DFT results

[PBE0-D3(BJ) on r2SCAN+rVV10 geometries] amorphous hydrogenated silicon carbonitride (a-SiCN:H) containing 39 at.% hydrogen (Si₃₆N₂₂C₂₈H₅₄ model), reaction Si-H + HBr → Si-Br + H2 of one molecule with one Si-H bond, at one 1.49 Å bond picked as typical, with the attacked Si bonded to 2 H and 2 C, and the leaving H to 1 Si (remark: the same calculation in r2SCAN+rVV10 missed its lab check on reaction energies; the glass is a bond-switching model): reaction energy (from the free gas and the empty glass, with the by-product removed to the gas, negative if favourable) = -0.89 eV
[HSE06 (relaxed in HSE06)] interstitial O in amorphous In-Ga-Zn oxide (In:Ga:Zn = 1:4:1), at a site where it rests at charge 0 as a peroxide ion, with O bonded to In at 2.19 Å, In at 2.19 Å, and O bonded to Ga at 1.87 Å, In at 2.27 Å, Fermi level at the conduction band minimum, against ½O2 (remark: a learned potential made the glass; not checked against measurements, and a related check on crystals missed; one site in one model): formation energy (charge 0) = 0.42 eV
[rev-vdW-DF2] (N_S)_2 complex on adjacent sites across the thickness of a free-standing 2H-MoS₂ single layer (remark: not checked against measurements): formation energy when neutral (from N2 gas and α-S) = 3.40 eV
[transition-state theory on r2SCAN+rVV10] amorphous MoO3 with 4.1 OH per nm² (a model of molybdenum's native oxide), (benzene)(1,3-cyclohexadiene)ruthenium adsorbed, 1.46 nm² cell, gas at 10 Pa (remark: not checked against measurements; one patch of a glass that a learned potential made): log10 of the equilibrium fractional coverage by the intact molecule, ignoring reactions (250 °C) = 0.0
[LDA on r2SCAN+rVV10 geometries] slab model of the tetragonal HfO₂ (112) surface (P42/nmc, free-standing, 8 cation layers), indexed on a 3.6 × 3.6 × 5.2 Å cell, bare (remark: not checked against measurements; it may have no barrier to the lower form; only metastable): surface energy (mean of both faces) = 1.9 J/m², energy relative to the bulk monoclinic (P21/c) phase = 657.2 meV per cation, magnitude of the difference between its faces' vacuum levels = 0.02 eV
[HSE06 on r2SCAN geometries] amorphous-phase InGaZnO₄, Zn atom (bonded to 4 O; 3.04 Å from the defect) at an O vacancy holding two H (charge +2; as one H on metal and a hydroxyl; the missing O was bonded to 3 In; nearest metals In at 2.0 Å, In at 2.1 Å, In at 2.3 Å, Zn at 3.1 Å and In at 3.2 Å) (remark: such values missed their lab check; a learned potential made the glass): quadrupole coupling C_Q of ⁶⁷Zn = 28.0 MHz
[DD-PBE0 on HSE06 geometries] β-silicon nitride in P6₃/m, #176, defect pair of carbon replacing silicon and carbon replacing nitrogen, charge 0, spin 1/2, on the N site with 3 Si at a mean 1.73 Å, about Cs symmetry, nucleus: N with 3 Si at 1.73 to 1.74 Å, 2.85 Å from the atom with the most spin, mean of 2 alike: isotropic ¹⁴N hyperfine coupling a = 5.94 MHz, axial ¹⁴N hyperfine coupling b (A∥ = a + 2b) = 2.95 MHz, quadrupole coupling eQVzz/h of ¹⁴N = -2.00 MHz, net spin on the atom (in its Voronoi cell) = 0.052 electrons
[DFT (r2SCAN)] amorphous oxide with a metal composition of In:Ga:Zn = 5:1:6, In atom (with a share of the trapped electrons; neighbours O at 2.06, 2.13, 2.25 and 2.27 Å; nearest metal Zn at 3.18 Å; 1.96 Å from the defect) at an O vacancy holding one H (charge -1; as H on metal; the missing O was bonded to 1 In, 1 Ga and 1 Zn; nearest metals In at 1.7 Å, In at 2.0 Å, In at 2.3 Å, Zn at 2.3 Å and Zn at 3.7 Å) (remark: a learned potential made the glass; the structure isn't a minimum in HSE06; metals trap two of the electrons, and in HSE06 such forms are almost never as stable as charge +1): gain of s electrons in the atom's sphere (relative to the same atom without the defect) = 0.06
[PBE0-D3(BJ)//ωB97X-D3(BJ)] gaseous TiClI, name: chloroiodotitanium (remark: not checked against measurements; a ground state's spin is unsure): adiabatic electron affinity = 1.53 eV
[ωB97M-V/SMD//B3LYP-D4] intermediate in the aqueous cleavage of the Ta-N bond of TaO(OH)2-NHTaO(OH)2 (a cluster model of the oxidised surface of a nitride of Ta) by H3PO4, 3 further explicit waters, etchant at 1 mol/L, a path on which the metal first binds the new group; at this point: with the bond whole and a new group other than water on the metal: Ta-N Wiberg bond order (bond to the leaving group) = 0.53, intrinsic atomic orbital charge on the central Ta = 2.04 e, intrinsic atomic orbital charge on the leaving N = -0.95 e
[optB88-vdW//r2SCAN+rVV10] amorphous SiO₂ with 4.1 OH/nm², reaction O-[C4H12NSi]* + MoF6 → O-MoF5* + [C4H12NSi]F at a full inhibitor layer of bis(dimethylamino)dimethylsilane (bound by SiMe2(NMe2)2 + H* → SiC4H12N* + C2H7N; 2.1 per nm²), less one molecule per cell,, 1.45 nm² cell (remark: not checked against measurements; one patch of a glass that a learned potential made; the reference layer relaxed to a lower form; the slab has a lower form): reaction energy (from the separated reactants to the adsorbed products) = -0.03 eV, reaction energy (from the separated reactants to the separated products) = 0.07 eV
[hybrid DFT (HSE06)] monoclinic zirconium dioxide in P2₁/c, #14, rhodium replacing zirconium, net spin 1 μB at charge -4 and 0 μB at charge -5, in a metastable form at charge -5 (remark: one charge is never the lowest (negative U); it has rearranged away from the named sites): transition level above valence band (-4/-5) = 5.02 eV, transition level below conduction band (-4/-5) = 0.27 eV
[HSE06 on r2SCAN+rVV10 geometries] La,Ga-codoped m-ZrO₂ (P21/c), 6.25% La and 6.25% Ga per cation site, compensating V_O on 3.12% of O sites, stress-free, one quasi-random Zr28La2Ga2O62 cell (remark: not checked against measurements; the polar phase is strongly distorted): highest filled level relative to the polar Pca21 phase's (aligned at the anions) = -0.11 eV, lowest empty level relative to the polar Pca21 phase's (aligned at the anions) = 0.12 eV
[transition-state theory on RPBE//r2SCAN+rVV10] otherwise H-covered Si(001) with a (2×1) reconstruction, reaction H2O(g) → OH* + H* (dissociative adsorption) at the two atoms of one dimer (bare Si and bare Si), 2.36 nm² cell (remark: r2SCAN+rVV10 missed its lab check on barriers): log10 of the rate of crossing the barrier in s⁻¹ (from the gas at 1 Torr, per free site, 400 °C) = 3.2, log10 of the rate of crossing the barrier in s⁻¹ (from the gas at 1 Torr, per free site, 600 °C) = 3.0, log10 of the rate of crossing the barrier in s⁻¹ (from the gas at 1 Torr, per free site, 800 °C) = 2.9, log10 of the rate of crossing the barrier in s⁻¹ (from the gas at 1 Torr, per free site, 1000 °C) = 2.9, log10 of the rate constant of crossing the barrier in s⁻¹ (from the adsorbed state, 400 °C) = 11.5, log10 of the rate constant of crossing the barrier in s⁻¹ (from the adsorbed state, 600 °C) = 11.7
[optB88-vdW//r2SCAN+rVV10] AlN(0001) slab in which three of every four top aluminum atoms carry NH₂ and the fourth carries NH₃, reaction N-H* + Ru(tmm)(CO)3 → N-Ru(CO)3(tmm·H)* (with one of the surface's NH2 pulled off it and onto the Ru in the product's settled form, so that the unit has no bond to the surface; Ru(tmm)(CO)3 = tricarbonyl(trimethylenemethane)ruthenium), 1.00 nm² cell (remark: r2SCAN+rVV10 missed its lab check on barriers; a lower path may exist; other bonds change too; the polar slab has an unscreened field): activation barrier (from the adsorbed state) = 2.37 eV, transition-state energy (relative to the separated reactants) = 1.75 eV
[hybrid DFT (HSE06)] hexagonal gallium(III) nitride, sodium replacing gallium, charge -2: distance from Na to N (the 3 nearest N) = 2.17 Å, stretching force constant between Na and N (the 3 nearest N) = 5.2 eV/Å², distance from Na to N (the 4th nearest N) = 2.20 Å, stretching force constant between Na and N (the 4th nearest N) = 4.5 eV/Å²
[ωB97X-D3(BJ)] gas-phase reaction Ru(C2H5)Cp(CO)2 + Si(NH2)4 → Ru(NHSi(NH2)3)(C2H5)(CO)2 + CpH, second reactant: a molecular model of an amino group; surface modeled: silicon nitride (remark: another of the model's groups binds in the highest saddle, which may lie too low): activation entropy at 298 K and 1 bar (from separated reactants, singlet path) = -200.4 J/(mol K), zero-point contribution to the activation enthalpy (from separated reactants, singlet path) = -4.6 kJ/mol
[RPBE//rev-vdW-DF2] CHC adsorbed on Mo(321) (remark: the same calculation in rev-vdW-DF2 missed its lab check): formation energy (against CH4(g) and H2(g)) = 1.88 eV
[LAK on r2SCAN geometries] amorphous In-Ga-Zn oxide (In:Ga:Zn = 3:1:1), O atom (bonded to 4 In; 3.07 Å from the defect) at interstitial H (charge +1; as a hydroxyl; nearest metals In at 2.5 Å, Zn at 2.6 Å, In at 2.8 Å, In at 2.8 Å and Zn at 2.8 Å) (remark: such values missed their lab check; a learned potential made the glass; includes a lasting rearrangement of the glass): quadrupole coupling C_Q of ¹⁷O = 3.24 MHz
[DD-RSH-CAM] zinc-blende aluminum arsenide in F-43m, #216, antimony replacing aluminum: highest stable charge = 2 e, lowest stable charge = 0.00 e
[optB88-vdW//rev-vdW-DF2] splitting of chemisorbed CCN into adsorbed C2 and a nitrogen adatom on Al-terminated Al₃Ti(110) (remark: the same calculation in rev-vdW-DF2 missed its lab check): activation barrier from the adsorbed reactant = 1.42 eV
[DFT (r2SCAN)] amorphous oxide with a metal composition of In:Ga:Zn = 1:3:6, Zn atom (bonded to 4 O; 2.72 Å from the defect) at an O vacancy (charge +2; the missing O was bonded to 1 Ga and 3 Zn; nearest metals Zn at 2.2 Å, Ga at 2.5 Å, Zn at 2.6 Å, Zn at 2.7 Å and Zn at 3.4 Å) (remark: not checked against measurements; a learned potential made the glass; without the cell's charged background, about 0.2 eV higher per unit of positive charge; with the core hole its sign may differ): initial-state Zn 1s binding-energy shift (relative to its element's mean in the defect-free film) = 0.02 eV, initial-state Zn 1s binding-energy shift (relative to the same atom without the defect) = 0.28 eV
[PBE0-D3(BJ)//ωB97X-D3(BJ)] the gas-phase dissociative electron attachment e⁻ + ZnEt(CF3) → Zn(CF3)⁻ + C2H5 (remark: not checked against measurements): thermochemical threshold energy at 0 K = 1.12 eV
[ωB97M-V//ωB97X-D3(BJ)] gas-phase electron-impact dissociative ionization e + SeHF → SeH⁺ + F + 2e (remark: not checked against measurements): thermochemical threshold energy at 0 K = 13.04 eV
[ωB97M-V//ωB97X-D3(BJ)] the gas-phase dissociative electron attachment e⁻ + TiMeCl → TiMe⁻ + Cl (remark: not checked against measurements): thermochemical threshold energy at 0 K = 4.23 eV
[DFT (r2SCAN)] Pt at the symmetric [1-210] tilt grain boundary with (10-12) boundary plane in hcp Ru, one solute atom per 0.69 nm² (remark: not checked against measurements): free-surface segregation energy from a substitutional site in bulk Ru (negative if bound) (solute left where the cleavage finds it) = -0.44 eV
[CCSD(T)//PBE0-D3(BJ)] the gas-phase reaction Sc(iPr)Cl2 → ScCl2 + iPr (remark: not checked against measurements): bond dissociation enthalpy at 298 K = 274.0 kJ/mol
[r2SCAN-D4/SMD//B3LYP-D4 with no outer waters] aqueous conversion of [Ge(C4H4O6)(OH)3(H2O)]⁻ (distorted octahedral, singlet, ligand bound by 1 alcohol O and 1 carboxyl O, protonated at alcohol O and carboxyl O) to [Ge(C4H4O6)(OH)3]⁻ (trigonal bipyramidal, singlet, ligand bound by 1 alcohol O and 1 carboxyl O, protonated at alcohol O and carboxyl O), balanced by liquid water; ligand, in any protonation state: L-tartrate (remark: not checked against measurements): standard Gibbs energy change at 25 °C = -15.6 kJ/mol
[r2SCAN+rVV10] F_ad on free-standing ML h-BN (remark: not checked against measurements): binding energy of the free neutral atom to the sheet (positive if bound) = 1.62 eV
[rev-vdW-DF2 on r2SCAN+rVV10 geometries] single Mo atom on a free-standing 1H-MoS₂ sheet one layer thick, with one S vacancy on its upper face, stretched 2% biaxially (remark: the same calculation in r2SCAN+rVV10 missed its lab check): binding energy (at its deepest site, against the free atom, positive if bound) = 4.37 eV, energy relative to an adatom on the pristine sheet (at its deepest site) = -2.46 eV
[DFT (r2SCAN)] Al in Fm-3m, Cu-B pair (Cu on Al's site and interstitial B), 108-site supercell, 2.11 Å apart, sharing no host neighbours, B beside 5 Al: shortest B-Al distance = 2.13 Å
[DFT (PBEsol)] wurtzite-type AlN with yttrium substituted on 8.33% of the cation sites, (0001) film at +2% biaxial strain, one quasi-random Al44Y4N48 cell, single domain (remark: not checked against measurements): elastic constant C11 = 308 GPa, elastic constant C12 = 115 GPa, elastic constant C13 = 110 GPa, elastic constant C33 = 255 GPa, elastic constant C44 = 109 GPa